First-principles data

the Au(111) surface carrying 1.1 adsorbed fluorine atoms per nm², with no termination before adsorption (0.87 nm² cell) was studied in r2SCAN+rVV10, where its average net Bader charge of F adatoms in fcc hollows, each bound to 3 Au equals -0.66 e and its mean bond length d_F–Au of an fcc-site F adatom bonded to 3 Au equals 2.340 Å.

Within r2SCAN+rVV10, the hydroxylated bixbyite Y₂O₃(111) surface bearing 3.1 bridging OH/nm², after 3.1 OH/nm² were substituted by Br (1.94 nm² cell) is found to have a mean QTAIM (Bader) atomic charge of added Br bonded to 3 Y of -0.76 e and an average Br–Y bond length of added Br bonded to 3 Y of 2.983 Å.

Within r2SCAN+rVV10, GaN(0001) with 75% of the surface Ga atoms terminated by NH₂ and 25% by NH₃, after replacement of 2.9 NH₂/nm² with Cl (1.05 nm² cell) (remark: the polar slab has an unscreened field) is found to have a mean QTAIM (Bader) atomic charge of added Cl bonded to 1 Ga of -0.66 e and an average Cl–Ga bond length of added Cl bonded to 1 Ga of 2.250 Å.

hydroxylated (1̄11)-oriented monoclinic ZrO₂ with 4.5 bridging OH nm⁻², plus 0.8 adsorbed HCl nm⁻² (1.33 nm² cell) was studied in r2SCAN+rVV10 (remark: a rebuilt layer, which a real surface needn't reach), where its mean QTAIM (Bader) atomic charge of added H bonded to 1 O equals 0.65 e and its average H–O bond length of added H bonded to 1 O equals 1.010 Å.

Within r2SCAN+rVV10, initially bare tetragonal SrTiO3(001), TiO2-ended, after adsorbing 7.4 HF per nm² (1.21 nm² cell) (remark: a rebuilt layer, which a real surface needn't reach) is found to have a mean QTAIM (Bader) atomic charge of added H bonded to 1 O of 0.63 e and an average H–O bond length of added H bonded to 1 O of 0.976 Å.

Within r2SCAN+rVV10, AlN(0001), with NH2 on three in four of the top Al atoms and NH3 on the rest, after adsorbing 2.0 HCl per nm² (1.00 nm² cell) (remark: a rebuilt layer, which a real surface needn't reach; the polar slab has an unscreened field) is found to have a mean Bader charge (added Cl held by hydrogen bonds alone) of -0.79 e.